Computed values

r2SCAN, at 300 K with vibrations gives MgNiO2 (R-3m) a phonon-corrected volume V at room temperature from the r2SCAN meta-GGA of 9.30 Å3/atom.